## zircon DyVO4
PBE0 results
cell parameter a: 7.125 Å
unit-cell edge length c: 6.254 Å
expt.: a = 7.143, c = 6.313 Å (zircon)

## MnPd (Pm-3m)
RPBE results
ΔHf: -0.38 eV/atom

## BaSm2ZnO5 (Pnma)
HSEsol results
static dielectric constant κ: 21.3
expt.: static permittivity 19.5 (ceramic, microwave frequency)

## NaAl11O17 (P63/mmc)
r²SCANh results
computed lowest direct bandgap: 6.37 eV
expt.: band gap 6.0 eV (β-alumina)